Computed values

Sc3Hf3Ru8Bi2 (space group Pm-3m), (321) surface / DFT (PBEsol) / γ_surf: 2.2 J m-2
Ir3Cu3Ga8 (space group Pm-3m), (111) surface / r2SCAN meta-GGA (remark: perhaps lowered by a distortion) / γ_surf: 0.9 J m-2
cubic Nb3WC4 (niobium tungsten carbide) (space group Pm-3m), (100) surface plane / r2SCAN+rVV10 / γ_surf: 1.8 J m-2
orthorhombic Ga5As3S3(210) surface (space group Pna2_1) / r2SCAN+rVV10 / γ_surf: 0.7 J m-2
hexagonal Mn2Ni3Si (manganese nickel silicide) (space group P6_3/mmc), (10-11) surface plane / r2SCAN meta-GGA / γ_surf: 2.2 J m-2
rhombohedral COS(31-42) surface (space group R3m) / r2SCAN+rVV10 / γ_surf: 0.1 J m-2
MoNiP (space group P-62m), (21-31) surface, no spin / r2SCAN meta-GGA / γ_surf: 2.0 J m-2
monoclinic ordered BaTe1.5Se1.5(201) surface (space group Cm) / r2SCAN meta-GGA / γ_surf: 0.3 J m-2
Li2TlMgSbSe4 (space group P63mc), (0001) surface / r2SCAN+rVV10 / γ_surf: 0.3 J m-2
hexagonal Zr2InN (zirconium indium nitride) (space group P6_3/mmc), (0001) surface plane / r2SCAN meta-GGA / γ_surf: 1.9 J m-2
tetragonal Cd14GeTe16(111) surface (space group P-42m) / r2SCAN+rVV10 (remark: may be polar) / γ_surf: 0.4 J m-2
wurtzite Ge0.5Si0.5(10-10) surface (space group P6_3mc) / r2SCAN+rVV10 / γ_surf: 1.3 J m-2
ScZr7Al6 (space group P-6m2), (0001) surface / r2SCAN meta-GGA / γ_surf: 2.1 J m-2
orthorhombic NaBaPd intermetallic (space group Pnma), (001) surface plane / r2SCAN meta-GGA / γ_surf: 0.4 J m-2
cubic Sc2OsGa intermetallic (space group Fm-3m), (111) surface plane / r2SCAN meta-GGA / γ_surf: 1.7 J m-2
tetragonal Cs2NaCaH5 (cesium sodium calcium hydride) (space group I4mm), (211) surface plane / r2SCAN+rVV10 / γ_surf: 0.3 J m-2
tetragonal SrCaBe2O4 (strontium calcium beryllium oxide) (space group I-4), (110) surface plane / r2SCAN+rVV10 / γ_surf: 0.7 J m-2
Ti3V2N6 (space group P21/m), (001) surface / r2SCAN meta-GGA / γ_surf: 0.0 J m-2
Li3In7P8 (space group I-4m2), (100) surface / r2SCAN+rVV10 / γ_surf: 0.8 J m-2
cubic Sr3Mg3Sb4 (strontium magnesium antimonide) (space group I-43d), (100) surface plane / r2SCAN meta-GGA (remark: perhaps lowered by a distortion) / γ_surf: 0.4 J m-2
pyrochlore Pd2Er2O7(111) surface / r2SCAN meta-GGA (remark: may be polar) / γ_surf: 1.7 J m-2
Tl2ZnO2 (space group Ibam), (310) surface / r2SCAN meta-GGA (remark: perhaps lowered by a distortion) / γ_surf: 0.1 J m-2
V3Ni (space group Pm-3n), (321) surface / r2SCAN meta-GGA / γ_surf: 2.8 J m-2
trigonal RbTl2I3 (rubidium thallium iodide) (space group P-3m1), (20-21) surface plane / r2SCAN meta-GGA / γ_surf: 0.1 J m-2
hexagonal WSi2(0001) surface / r2SCAN meta-GGA / γ_surf: 2.0 J m-2
rhombohedral Bi2O3 (bismuth oxide) (space group R3), (0001) surface plane / r2SCAN meta-GGA (remark: may be polar) / γ_surf: 0.5 J m-2
orthorhombic Zr4AlC2 (zirconium aluminum carbide) (space group Cmcm), (130) surface plane / r2SCAN meta-GGA / γ_surf: 1.8 J m-2
tetragonal CaLaAlO4 (calcium lanthanum aluminum oxide) (space group I4mm), (110) surface plane / r2SCAN meta-GGA / γ_surf: 1.4 J m-2
Th2CH2 (space group P-3m1), (0001) surface / DFT (PBEsol) / γ_surf: 0.8 J m-2
orthorhombic Ti3Mo2Tc2 intermetallic (space group Cmcm), (111) surface plane / r2SCAN meta-GGA / γ_surf: 2.8 J m-2
In3AsTe3 (space group Cm), (010) surface / r2SCAN+rVV10 / γ_surf: 0.5 J m-2
orthorhombic HgAg2SI2(010) surface (space group Cmc2_1) / r2SCAN+rVV10 (remark: perhaps lowered by a distortion) / γ_surf: 0.3 J m-2